Simulation summary

[DFT (r2SCAN)] La3SbN (space group R-3m): enthalpy of formation = -1.24 eV atom⁻¹